Calculated properties

LaMn2Ge2N (Cmmm), (001)-plane biaxial strain: -1% by HSE06 → theoretical energy band gap 0.00 eV
CaSn2 intermetallic (P-3m1), +1.5% [11-20] uniaxial strain by HSE06 → theoretical energy band gap 0.00 eV
CsAgSnCl6 (P312), +6.75% shear strain between [11-20] and [1-100] by GW (G0W0 from HSE06) → theoretical energy band gap 4.88 eV
MgCN2 (P63/mmc), +2.25% shear strain between [1-100] and [0001] by OFR2 → theoretical energy band gap 3.60 eV
SrCaZrPbO6 (R3), +1.6% [1-100] uniaxial strain by HSEsol+SOC → theoretical energy band gap 3.80 eV
KLi2PO3S (Cm) by M05-2X → theoretical energy band gap 8.65 eV
barium orthogermanate (Ba2GeO4) (Fddd), fixed Ba2SiO4 cell by PBEsol → theoretical energy band gap 3.83 eV
CoPdGe2Si2 (R-3m) by HSE06 → theoretical energy band gap 0.00 eV
VSi5C6 (P3m1) by vdW-DF-cx → theoretical energy band gap 0.00 eV
W3Se4Te2 (P-3m1) by N12-SX → theoretical energy band gap 0.00 eV
BaMoO4 (Cmcm), on the lattice of SrMoO4 by evGW@r2SCAN → theoretical energy band gap 6.95 eV; vs lab value: unstrained BaMoO4 (scheelite, I41/a): optical gap 4.47 eV (powder, ball-milled 30 min at 850 rpm, crystallite size 27 nm, UV-Vis absorption)
rutile HfO2 (P42/mnm), at 2.5 GPa by BLYP → theoretical energy band gap 3.88 eV; vs lab value: HfO2 (phase not stated): band gap 5.6 eV (approximate, gate dielectric)
HgZn4Se3Te2 (R3m) by HISS → theoretical energy band gap 0.75 eV
magnesium cadmium zinc sulfide (Mg2CdZnS4) (P-4m2) by PBEsol → theoretical energy band gap 2.23 eV
ordered PtI0.5Br1.5 (P1), (001)-plane biaxial strain: -2% by DD-RSH-CAM → theoretical energy band gap 2.87 eV
ZrVBi intermetallic (I4/mmm) by HSE12s → theoretical energy band gap 0.00 eV